DFT results

Task: estimate the HSE12 result for CdInLi$_{2}$ in F$\bar{4}$3m (on the lattice of Li2IrIn).
Answer: calculated band gap 0.0 eV

Task: estimate the WC result for chromous oxide in P4$_{2}$/mmc (remark: not the ground state).
Answer: density of states within about 0.2 eV of the Fermi level 0.498 states/eV per atom, mean Fermi velocity 3.044 10⁵ m/s, spin polarisation near the Fermi level 34.26 % and largest spin moment on one atom 3.083 μB